Simulation summary

Formula & Symmetry & Functional & Result \\
\hline
Ag2Au8In & C2/m & r2SCAN & interband ε2 at 3 eV 7.1; interband ε2 at 5 eV 4.3 \\
CaZn₆Ge₂ & P4/mmm & r2SCAN & interband ε2 at 3 eV 23; interband ε2 at 5 eV 4.1 \\
LaRhZn & P6̄2m & r2SCAN & interband ε2 at 0.5 eV 67; interband ε2 at 0.75 eV 54; interband ε2 at 1 eV 45; interband ε2 at 1.25 eV 37; interband ε2 at 1.5 eV 24; interband ε2 at 2 eV 21 \\
BaSn₆Bi₂ & C2/m & r2SCAN+rVV10 & interband ε2 at 3 eV 15; interband ε2 at 5 eV 5.0 \\